Simulation summary

| formula | space group | case | functional | remark | result |
|---|---|---|---|---|---|
| CaSrZrSnO6 | P4/mmm | - | rigid-ion Morse (force field) | without LO-TO splitting | highest optical phonon frequency at Γ 953 cm⁻¹ |
| AuGaO3 | C2/c | - | SevenNet-l3i5 (machine-learned potential) | - | wavenumber of the lowest-lying optical phonon at the Brillouin zone centre (negative if imaginary) 46.93 cm⁻¹ |
| TaRuIrCo | Pmmm | +1.6% uniaxial strain along [100] | MS2 | - | N(E) within ~0.2 eV of EF 0.720 states/eV per atom; average band velocity magnitude at EF 4.153 10⁵ m/s |
| PtCu4 | Immm | +2.4% (001) biaxial strain, out-of-plane dimension fixed | GGA-PBEsol | - | N(E) within ~0.2 eV of EF 0.369 states/eV per atom; strain energy 16.57 meV atom⁻¹; average in-plane stress (tensile positive) 8.509 GPa |